Simulation summary

formula & space group & system & functional & result \\
\hline
Cu (copper) & Fm-3m & periodically ordered alloy containing 1 P_Cu per 16 Cu lattice sites, charge-neutral Cu15P supercell (Im-3m) under uniaxial tensile stress along [110] & r²SCAN & true stress at 1% elongation 1.26 GPa; true stress at 2.5% elongation 2.76 GPa; true stress at 5% elongation 4.24 GPa; true stress at 6.2% elongation 4.53 GPa; true stress at 7.5% elongation 4.56 GPa; true stress at 8.8% elongation 4.46 GPa \\
W (tungsten) & Im-3m & ordered alloy with vanadium at a site fraction x = 1/16 on the tungsten sublattice, W15V (Pm-3m), neutral cell, [100] uniaxial tension with lateral and shear stresses relaxed & GGA-PBEsol & true stress at 15% elongation 30.4 GPa; true stress at 17.5% elongation 30.3 GPa; true stress at 20% elongation 27.8 GPa \\